According to r²SCAN+U, CoP<sub>3</sub>O<sub>9</sub> (space group P2<sub>1</sub>2<sub>1</sub>2<sub>1</sub>) has a distance to the convex hull of 9 meV per atom and a mass per unit volume of 3.28 g/cm³.
According to r2SCAN, La2Au2SnGe (space group P3m1) has an Im ε<sub>inter</sub> at ħω = 3 eV of 12 and an Im ε<sub>inter</sub> at ħω = 5 eV of 9.7.